First-principles data

[DFT-r2SCAN] orthorhombic NbV5C2As2 (Amm2): density = 6.966 g/cm³, mean distance to the nearest neighbour = 2.135 Å, lattice constant a = 7.904 Å, lattice constant b = 3.173 Å, lattice constant c = 9.914 Å, mean distance from the V site to its 2 nearest neighbours = 2.055 Å
[DFT-HSE06] rock-salt InN (Fm-3m): Poisson's ratio (Hill average) = 0.256, longitudinal speed of sound in a polycrystal = 6.322 km/s, transverse speed of sound in a polycrystal = 3.621 km/s, elastic Debye temperature = 516.5 K; vs experiment: InN (wurtzite, P63mc): Debye temperature 660 K (calorimetric, calorimetry)
[DFT-HSE06] orthorhombic MgIrRuCoC (Pmmm): energy of formation = 0.00 eV/atom
[WC] tetragonal SmFe2C2 (I4/mmm): density of states within about 0.2 eV of the Fermi level = 1.802 states/eV per atom, spin polarisation near the Fermi level = 67.02 %, largest spin moment on one atom = 5.431 μB
[DFT-r2SCAN] Tl2LiAgBr2Cl2 (Pmm2): mean electron mass = 0.55 m_e
[MEAM (force field)] triclinic Pd2Cu13 (P-1): shear modulus (Hill average) = 50.40 GPa, Young's modulus (Hill average) = 136.0 GPa, Poisson's ratio (Hill average) = 0.349, longitudinal speed of sound in a polycrystal = 4.752 km/s, transverse speed of sound in a polycrystal = 2.287 km/s, elastic Debye temperature = 334.9 K
[rVV10] monoclinic C18H14N2O2Te2 (P2_1/c): bulk modulus = 16 GPa
[DFT-HSE06] tetragonal MgGa2Te4 (P-42m) (remark: doubtful: it includes the strain energy of another functional's geometry): energy of formation = -0.59 eV/atom
[MACE-MPA-0 (machine-learned potential)] tetragonal AuAg4Zn4 (I4/mmm) (remark: doubtful: it relaxed to a cell whose proportions differ from the given one's by over 8%; without LO-TO splitting): top optical phonon = 148 cm-1
[DFT-PBEsol] cubic MgNbRuAl (F-43m): bulk modulus = 165 GPa
[DFT-r2SCAN] orthorhombic SrBeSi (Pnma): energy of formation = -0.29 eV/atom
[DFT-HSE06] trigonal Ti3VSe3Te5 (P3m1): net moment = 0.09 μB/atom